Computed values

compound  space group  case  theory  remark  result  lab value
ordered CuInS0.5TeSe0.5  P1, triclinic  -  DFT-PBE  -  density 5.535 g/cm3; average distance from each atom to its closest neighbor 2.468 Å; a-axis length 5.999 Å; lattice parameter b 6.003 Å; length of lattice vector c 7.358 Å; average bond length from Se to its 4 closest atoms 2.570 Å  -
titanium tungsten silicide (TiWSi4)  F222, orthorhombic  neutral tungsten vacancy (V_W), relative to the pure elements, supercell of 36 atoms  PET-MAD-S 1.6 (machine-learned potential)  -  defect formation enthalpy ΔH_f 2.86 eV  -
RuNiSi4  P4/mmm  (101) surface, 12.7 Å film  r²SCAN+rVV10  doubtful: the cells may differ in a second way, such as a distortion that only some of them made, so their differences needn't come from the stated change  γ_surf 1.29 J/m^2  -
ordered Li2Ge0.5Si0.5S3  Cm, monoclinic  (010) face, t_film = 17.7 Å  DFT-PBEsol  -  IP 5.94 eV  -
ordered CdSe0.5Te0.5  R3m, rhombohedral  (11-20) face, t_film = 9.1 Å  DFT-PBE  -  E_vac − E_CBM 4.19 eV  -
Sn3SiGe2C6  Cm, monoclinic  (010) face, t_film = 15.3 Å  DFT-PBE  -  γ_surf 1.76 J/m^2  -
rock-salt AgCl  -  (001) face, t_film = 8.2 Å  DFT (r2SCAN)  -  calculated band gap E_g 1.63 eV  bulk AgCl (Fm-3m): band gap 3.25 eV
CdCl2-type CoCl2  -  two-dimensional crystal, 1L  DFT (LDA)  -  largest atomic spin magnetic moment 2.466 μB  -
zirconium tin sulfide (ZrSnS4)  P2/m, monoclinic  -  rSCAN  doubtful: the gap is so narrow that the bands may be crossed or inverted  calculated minimum direct energy gap 0.804 eV  -
NbAlAs2Br2  Pm, monoclinic  -  PET-MAD-S 1.6+D3(BJ) (machine-learned potential)  -  formation energy from the elements -0.58 eV atom⁻¹  -
calcium vanadium oxide (CaV2O6)  C2/m, monoclinic  -  HSEsol  -  calculated band gap E_g 4.21 eV  -
ordered In0.5Ga0.5Se0.5Te0.5  R3m, rhombohedral  two-dimensional crystal, 2L  DFT (r2SCAN)  -  m_e* 0.15 m₀  -
ordered In0.5Al0.5Sb  P3m1, trigonal  (11-20) face, t_film = 8.9 Å  HSE06@PBE  -  calculated minimum direct energy gap 1.850 eV  -
ordered Cd0.5Zn0.5Se0.75S0.25  Fmm2, orthorhombic  -  PW91  -  m_e* 0.09 m₀  -
cesium tantalum chloride (Cs2TaCl6)  Fm-3m, cubic  (111) face, t_film = 6.1 Å  DFT-PBE  -  WF 3.19 eV  -
CuAu-ordered Al0.5Ga0.5As  P-4m2, tetragonal  neutral aluminum-on-gallium antisite defect (Al_Ga), relative to the pure elements, supercell of 32 atoms  PBE+D3(BJ)  doubtful: it includes the strain energy of another functional's geometry  defect formation enthalpy ΔH_f -0.22 eV  -
titanium oxide (TiO2)  P3_221, trigonal  -  r²SCAN+rVV10  -  calculated band gap E_g 3.86 eV  TiO2 (phase not stated): band gap 3.2 eV (bulk)
SbAs  R3m  (11-20) surface, 6.1 Å film  AM05  -  IP 4.77 eV  -
indium phosphide (InP)  -  film with its surfaces parallel to the (110) planes, roughly 10 angstroms thick  PBE+D4  -  E_vac − E_CBM 4.04 eV  -
LaAlO3  I4/mcm  -  DFT (LDA)  -  calculated band gap E_g 3.33 eV  LaAlO3 (perovskite, R-3c): band gap 5.6 eV
tantalum aluminum boride (TaAlB4)  Pmmm, orthorhombic  silicon substitutional on aluminum (Si_Al), 1 of 4 replaced  MACE-MPA-0 (machine-learned potential)  -  substitution energy E_sub 2.18 eV  -
HfCoB  P-62m  -  DFT (LDA)  -  mean atomic volume 11.2 Å³/atom  -
ordered W0.5Mo0.5O3  P2_1/m, monoclinic  -  B3LYP  -  calculated widest DOS gap near the Fermi level E_F 2.638 eV; calculated energy separation between the highest filled and lowest empty states 2.638 eV  -
iron nickel boride (FeNiB)  Fmmm, orthorhombic  (110) face, t_film = 5.3 Å  DFT-PBEsol  -  WF 4.65 eV  -